First-principles data

Crystal  Symmetry  Case  Method  Remark  net magnetic moment μ [Bohr magnetons per atom]
AgV3O2F6  P21/c  -  r²SCAN  -  0.50
MoAl$_2$  Fm$\bar{3}$m, cubic  -  PBE  doubtful  0.38
Cr$_2$MoO$_9$  Cmmm, orthorhombic  -  LDA  -  0.00
SrMnO3  P63/mmc  -  PBE  -  0.60
Fe$_2$OSeI$_2$  P4mm, tetragonal  -  rev-vdW-DF2  -  0.67
NaCrP$_2$S$_7$  C2, monoclinic  -  PBE0  -  0.27
Ca$_4$Fe$_2$NiC$_5$  C2/m, monoclinic  -  PBE  -  0.00
Na$_4$FeO$_3$  Cc, monoclinic  +2% strain along the [001] axis, no transverse cell relaxation  r²SCAN  -  0.50
Fe4SeTe3  P4mm  -  vdW-DF-cx  -  1.07
LiSr$_2$CoN$_2$  P4$_2$/mnm, tetragonal  FM ordering  PBE  -  0.33
CoMnAs2  Pmn21  at 12 GPa  LDA  -  0.22
HfReS$_2$Se$_2$  P$\bar{6}$m2, hexagonal  fixed MoReS$_2$Se$_2$ cell  r²SCAN  -  0.11
Mn$_2$PCl  R$\bar{3}$m, rhombohedral  -  PBE  -  0.00
MnSiSb2  P3m1  +3% biaxial strain in the (0001) plane  PBE  -  0.90
Eu$_2$FeB$_4$  Ibam, orthorhombic  -  PBE+U  -  2.38
FeSb (iron monoantimonide)  P6$_3$/mmc, hexagonal  (10$\bar{1}$0)-layered antiferromagnetic order  LAK  -  0.00